Computed values

Crystal  Case  Theory  Remark  Result
wurtzite ZnO  substitutional N impurity at the O site (NO), neutral, 1 unpaired electron, 1e20 defects/cm³  r2SCAN + T-matrix and Boltzmann transport  this method missed its lab check; leaves out scattering by the defect's spin or reorientation; the change in the bonds probably reaches beyond the atoms calculated  mean phonon-defect scattering rate τ⁻¹ at 1.5 THz from the mass perturbation VM alone 0.00073 ns⁻¹; mean phonon-defect scattering rate τ⁻¹ at 2 THz from the mass perturbation VM alone 0.0022 ns⁻¹; mean phonon-defect scattering rate τ⁻¹ at 3 THz from the mass perturbation VM alone 0.018 ns⁻¹; mean phonon-defect scattering rate τ⁻¹ at 4 THz from the mass perturbation VM alone 0.016 ns⁻¹
β-Si₃N₄  substitutional B impurity at the Si site (BSi), neutral, 1 unpaired electron, 1e20 defects/cm³  PBEsol (partly with r2SCAN force constants) + T-matrix and Boltzmann transport  the same calculation in r2SCAN missed its lab check; leaves out scattering by the defect's spin or reorientation; this method makes the pure crystal's conductivity far too high; sensitive to a small gap between the defect's levels  mean phonon-defect scattering rate τ⁻¹ at 2 THz from the mass perturbation VM alone 0.056 ns⁻¹; mean phonon-defect scattering rate τ⁻¹ at 3 THz from the mass perturbation VM alone 0.34 ns⁻¹; mean phonon-defect scattering rate τ⁻¹ at 4 THz from the mass perturbation VM alone 0.77 ns⁻¹; mean phonon-defect scattering rate τ⁻¹ at 6 THz from the mass perturbation VM alone 4.6 ns⁻¹; mean phonon-defect scattering rate τ⁻¹ at 8 THz from the mass perturbation VM alone 16 ns⁻¹; mean phonon-defect scattering rate τ⁻¹ at 12 THz from the mass perturbation VM alone 25 ns⁻¹